DFT results

Calculations on hcp Pt (space group P63/mmc) with EAM (force field) (remark: without LO-TO splitting) yield a top zone-centre optical mode of 151 1/cm.
With PBE, we obtain for CuLi2NaSe4Ti (space group #111) (-3% isotropic strain within the (001) plane) a cell volume per atom of 24.2 Å^3/atom.